DFT results

Ru(0001) with a quarter monolayer of atomic oxygen adsorbed at hcp hollows in a (2×2) arrangement, B atom (bonded to 3 Cl, and to Ru of the surface) of intact adsorbed BCl3, adsorption density 0.99 nm⁻² by r2SCAN+rVV10 (remark: at best metastable, as a reacted form is lower) → shortest bond length B-Cl 1.79 Å, longest bond length B-Cl 1.99 Å, bond length B-Ru (to the surface) 2.17 Å, height above the adsorbate-free surface's top heavy atom 1.0 Å
pristine (-111) facet of m-HfO2, B atom (bonded to 3 Cl, and to O of the surface) of intact adsorbed BCl3, adsorption density 0.76 nm⁻² by r2SCAN+rVV10 → shortest bond length B-Cl 1.80 Å, longest bond length B-Cl 2.02 Å, bond length B-O (to the surface) 1.37 Å, height above the adsorbate-free surface's top heavy atom 1.3 Å